Calculated properties

With HSE06, we obtain for a V(Zr)× center in trigonal ordered Zr₀.₅Ti₁.₅C (P3̄m1) (36 atoms per supercell) (remark: doubtful: the average over energy may be far from the value at the Fermi level itself, and can even change the other way) a density of electronic states g(E) within roughly 0.4 eV on either side of the Fermi level of 0.508 states/eV per atom.